Ge₂Sn₂S₃Se (Pm), pressure: 6 GPa; PBE; volume per atom: 21.2 Å³ per atom
orthorhombic silicon(IV) sulfide; HSE06; calculated smallest valence-to-conduction band gap at the same k-point: 4.168 eV
SnBi (I4̄m2), biaxially strained by +2.4% in the (100) plane; PBEsol; volume per atom: 30.2 Å³ per atom
orthorhombic tridymite (silicon(IV) oxide) (C222₁), uniaxially strained by +0.75% along [100]; Tersoff (force field); E(ε) − E(0): 0.203 meV atom⁻¹; applied uniaxial stress (σ > 0 for tension): 0.548 GPa
MgSc₂SnO₆ (Imm2); PBE; calculated smallest valence-to-conduction band gap at the same k-point: 1.645 eV
Zr₂SiN₄ (Pm); SevenNet-l3i5+D3(BJ) (machine-learned potential) (remark: doubtful: it relaxed to a cell whose proportions differ from the given one's by over 8%; without LO-TO splitting); highest-frequency Γ mode without LO–TO splitting: 977 1/cm
TaWC₂ (Imma); PET-OMAD-S (machine-learned potential); configurational energy (R3̄m ordering taken as zero): 10.91 meV atom⁻¹
WNbS₄ (P6̄m2); LDA; formation energy from the elements: -1.18 eV per atom